With r2SCAN on r2SCAN+rVV10 geometries, we obtain for a surface Si atom (bonded to 3 O, and to F of the adsorbate; 1.8 Å below the adsorbate-free surface's top heavy atom) beside reacted PF5 (split into F4HOP (with OH from the slab, with no bond to the surface) and F (on Si)) on α-cristobalite SiO2(101) with 4.9 single silanols per nm² (coverage 0.61 per nm²) (remark: other products may be lower) a net Bader charge of the silicon atom in the ground state of 3.24 e and a Bader charge on core-ionised Si, counting the hole's positive charge of 3.54 e.
Calculations on a surface Si atom (bonded to 3 Si, and to C of the adsorbate; 0.5 Å below the adsorbate-free surface's top heavy atom) beside reacted W(CO)6 (split into C5O5W (on Si) and CO (on Si)) on clean Si(100)-p(2×2) surface with asymmetric dimers (coverage 0.85 per nm²) with r2SCAN on r2SCAN+rVV10 geometries (remark: other products may be lower) yield a net Bader charge of the silicon atom in the ground state of 0.17 e and a Bader charge on core-ionised Si, counting the hole's positive charge of -0.37 e.